crystal; case; theory; remark; C_Q(¹⁷O) [MHz]
amorphous InGaZnO4; "O atom (bonded to 1 In, 1 Ga and 1 Zn; 2.77 Å from the defect) at an O vacancy holding one H (charge -1; as H on metal; the missing O was bonded to 3 In and 1 Zn; nearest metals Zn at 1.6 Å, In at 1.9 Å, In at 2.4 Å, In at 2.4 Å and Ga at 3.5 Å)"; HSE06 on r2SCAN geometries; "such values missed their lab check; a learned potential made the glass; metals trap two of the electrons, and in HSE06 such forms are almost never as stable as charge +1"; 5.42
amorphous InZnO_x (In/Zn = 2/1); "O atom (bonded to 3 In and 1 Zn; 2.86 Å from the defect) at interstitial H (charge -1; as H on metal; nearest metals Zn at 1.6 Å, Zn at 1.7 Å, In at 3.0 Å, Zn at 3.3 Å and In at 3.4 Å)"; LAK on r2SCAN geometries; "such values missed their lab check; a learned potential made the glass; usually not the lowest form at this charge"; -1.24